Simulation summary

aqueous conversion of [WF2(OH)3(H2O)]⁻ (octahedral, triplet) to [WOF2(OH)]⁻ (square planar, singlet), liquid water as the balancing species by PBE0-D3(BJ)/SMD//B3LYP-D4 with no outer waters (remark: not checked against measurements) → change in standard Gibbs free energy at 25 °C 24.9 kJ/mol
self-trapped holes (a peroxide at charge +2) in amorphous In-Ga oxide (In:Ga = 1:5), on atoms within a few Å of an O site at the top of the valence band, originally bonded to Ga at 1.77 Å, Ga at 1.78 Å, Fermi level at the conduction band minimum, against the perfect film by HISS (remark: a learned potential made the glass; not checked against measurements, and a related check on crystals missed; a single hole may be bound too weakly; one site in one model) → defect formation energy E^f[X^q] for q = +1 2.81 eV